Calculated properties

According to r2SCAN+rVV10 with HSE06 band edges, a Ni(111)/LiGaO₂(010) stack has an electron barrier height of 1.69 eV.